Computed values

With PBEsol, we obtain for the open ledge with line direction [11-2] on the (111)-oriented surface of CoSi2 (CaF2 type, unreconstructed, intact Si-Co-Si terrace layer, step height 1 layer, vicinal plane (597), terrace width 13.2 Å, 3rd lowest-energy edge (PBEsol, midpoint μ), min. CN = 4 at Co, ΔN_Si = −1 per period vs. bulk + terraces) a reduction in step energy per period due to relaxation of 170 meV, a number of missing neighbors within 2.76 Å per step period, in excess of those of the terraces of 4, a unit cell length along the step edge of 6.51 Å and a height difference between adjacent terraces of 3.07 Å.
With PBEsol, we obtain for the step edge parallel to [010] between (100) terraces of Co (space group Fm-3m) (non-reconstructed (301) vicinal slab, 1 ML step height, 5.2 Å terrace width) a reduction in step energy per period due to relaxation of 61 meV, a number of missing neighbors within 2.94 Å per step period, in excess of those of the terraces of 2, a unit cell length along the step edge of 3.46 Å and a height difference between adjacent terraces of 1.73 Å.